First-principles data

Task: estimate the DFT (r2SCAN) result for Cd2MnS3 [P63mc] (+2% biaxial strain in the (11-20) plane) (remark: not the ground state).
Answer: largest local spin magnetic moment μ$_{spin}$ 4.456 μB, energy difference ΔE with respect to the unstrained lattice 4.989 meV atom⁻¹ and half-trace of the in-plane stress tensor (compression negative) 1.679 GPa